Calculated properties

According to PBEsol, the (11-20) surface of Al2PSb [R3m] (4.1 Å film) has an ionization potential of 5.5 eV.

According to r2SCAN, the (100) facet of K$_2$CN$_2$ [C2/m] (8.1 Å film) has an ionization potential of 3.3 eV.